DFT results

With HSE06@PBE, we obtain for gallium oxide (Ga2O3) in R-3 (with the lattice vectors of Al2O3) a computed smallest direct gap of 5.939 eV. In experiments on unstrained Ga2O3 (β, C2/m), the smallest direct gap is 4.9 eV (ARPES).
With PBE+D3, we obtain for zinc cadmium fluoride (Zn3CdF8) in Pm-3m a computed smallest direct gap of 3.377 eV.
Calculations on GaAsP2Te6 in P21 with SCAN yield a computed smallest direct gap of 0.357 eV.
Calculations on W2Mo2SSe7 in Pm (+3% biaxial strain in the (001) plane) with HSE06@PBE yield a computed smallest direct gap of 1.677 eV.